1. Rb4Sr28Sn11Bi28 (P23): r2SCAN+rVV10 volume 38.9 Å³ per atom
2. CsTlZrTe2Se (P21/c): r2SCAN meta-GGA energy of formation -1.14 eV per atom
3. CrS2 (P6_3/mmc), spin-unpolarized: HSE06+D3 volume 14.8 Å³ per atom
4. AlSbSiO5 (C2/c): HSE06+D3 volume 10.7 Å³ per atom
5. BaSr2GaO4F (I4/mcm): Boltzmann equation in the hybrid HSE06 share of the lattice thermal conductivity that is tunnelling between modes at 300 K by the Boltzmann equation in HSE06 18.00 %, ratio of the lattice thermal conductivity in HSE06 at 300 K in the best direction to that in the worst 1.1, lattice thermal conductivity in HSE06 at 300 K in the worst direction 2.26 W/(m K), mean width of the phonons, as a share of their frequency, in HSE06 at 300 K 3.0 %, mean lattice thermal conductivity at 300 K by the Boltzmann equation in HSE06 2.33 W/(m K)
6. LiFe2GaRh2O8 (P4_32_12): r2SCAN+U net moment 0.00 μB per atom
7. Sc2AsTe (P6_3/mmc), spin-orbit: if heavy: Ziman's formula (on r2SCAN's electron-phonon coupling, with PBEsol's spin-orbit correction) rise of the phonon-limited resistivity with temperature at 300 K in r2SCAN, with any correction for spin-orbit coupling 0.375 % per K
8. Sr2AuSi3 (Fddd): r2SCAN meta-GGA net moment 0.00 μB per atom
9. MgNi2O4 (I4_1/amd): r2SCAN+U free path beyond which half of the heat is carried at 300 K by the Boltzmann equation in r2SCAN+U 78.5 nm, share of the heat-carrying phonons' scattering that is by four-phonon collisions at 300 K by the Boltzmann equation in r2SCAN+U 2.3 %
10. ordered Hf0.5Zr0.5Os (Amm2): r2SCAN meta-GGA density 15.06 g/cm³, energy above competing phases 429 meV/atom, cohesive energy 7.34 eV/atom, states at Fermi level 0.75 per eV per atom
11. CsGaSi7Te12 (P1), temperature: 300: r2SCAN meta-GGA lattice thermal conductivity along c at 300 K by the Boltzmann equation in r2SCAN 0.13 W/(m K)
12. Ti2CH2 (P-3m1): r2SCAN+D4 bulk modulus 196 GPa
13. Rb3NaBaW3O12 (Ia-3): r2SCAN meta-GGA energy of formation -2.48 eV per atom
14. ordered Mg0.375Cd0.625Se2 (P1), temperature: 300: r2SCAN+rVV10 lattice thermal conductivity in its best direction at 300 K by the Boltzmann equation in r2SCAN 1.54 W/(m K), mean lattice thermal conductivity with one isotope of each element at 300 K by the Boltzmann equation in r2SCAN 1.46 W/(m K), share of the heat-carrying phonons' scattering that is by four-phonon collisions at 300 K by the Boltzmann equation in r2SCAN 7.1 %, free path beyond which half of the heat is carried at 300 K by the Boltzmann equation in r2SCAN 43.3 nm, lattice thermal conductivity along a at 300 K by the Boltzmann equation in r2SCAN 1.37 W/(m K), lattice thermal conductivity along b at 300 K by the Boltzmann equation in r2SCAN 1.45 W/(m K)
15. HgAu2O4 (I4_1/a): r2SCAN+rVV10 energy of formation -0.34 eV per atom
16. VTc6Ge (P-6m2): r2SCAN meta-GGA (remark: the magnetic order is undecided) largest atomic moment 0.29 μB, magnetisation 0.04 T, size of the spin polarisation at Fermi level 1 %, lead of parallel spins over the best other order -3 meV per magnetic atom
17. gamma-MgH2 (Pbcn): HSE06 hybrid DFT net moment 0.00 μB per atom
18. BaLaThAu3Bi4 (Cc), temperature: 300, bands: hse06, carriers: holes, doping: 19: phonons at Γ and the response to a field (r2SCAN) static permittivity, as AMSET was given it 38.0, polar phonon's effective energy 10 meV
19. BaMg2Bi2 (Pnma), temperature: 600, bands: hse06, carriers: electrons, doping: 19: r2SCAN's bands fitted to HSE06's (with spin-orbit coupling) band gap of the bands used, in HSE06 with spin-orbit coupling 0.46 eV
20. Cu2Ag2Sn (R-3m): vdW-DF-cx density 9.71 g/cm³, energy above competing phases 76 meV/atom, states at Fermi level 0.24 per eV per atom
21. CaPb5(111) surface (Cmmm): r2SCAN meta-GGA surface energy 0.40 J/m²
22. chalcopyrite-type ZnSnSb2: r2SCAN+rVV10 shear modulus 27 GPa, Young's modulus 69 GPa
23. ordered Cs2Hg0.5Zn0.5P (R-3m): HSE06 hybrid DFT volume 39.6 Å³ per atom
24. Hf5N4 (I4/m): r2SCAN meta-GGA energy of formation -1.70 eV per atom